Within r²SCAN+rVV10, the reaction P(SiH3)3(g) → P(SiH3)2* + SiH3* (dissociative adsorption; the two halves go to facing atoms of two dimer rows) at whichever two nearby dimer atoms give the lowest path (bare Ge and bare Ge) on clean Ge(001)-(2×1) surface (2.56 nm² simulation cell) (remark: this method missed its lab check on barriers) is found to have a barrier height referenced to the adsorbed state of 0.22 eV, a TS energy vs. separated reactants of -1.23 eV and an activation energy for the back reaction of 0.33 eV.
The reaction O-H* + SiH3Me → O-SiH2Me* + H2 (first ligand exchange) on hydroxylated monoclinic HfO2(-111), with 2.3 terminal OH and 2.3 bridging OH per nm² (computational cell spanning 1.31 nm^2) was studied in RPBE//r²SCAN+rVV10 (remark: r2SCAN+rVV10 missed its lab check on barriers), where its E_act (adsorbed reactants → TS) equals 0.79 eV, its energy of the transition state with respect to the infinitely separated reactants equals 1.00 eV, its back-reaction barrier from the surface-bound products equals 1.42 eV and its overall kinetic barrier (largest E_later − E_earlier over all pairs of states, counting desorption) equals 1.00 eV.